DFT results

Task: estimate the optB88-vdW result for a neutral vacancy on the strontium sublattice in Sr2CoCuP2 [P-6m2] (24-atom supercell).
Answer: density of states within about 0.4 eV of the Fermi level 0.683 states/eV per atom, spin polarisation near the Fermi level -33.59 % and largest spin moment on one atom 1.223 μB

Task: estimate the HSE06 hybrid DFT result for the (001) surface of Mo2VO6 [P42/mnm] (4.2 Å film).
Answer: electron affinity 3.97 eV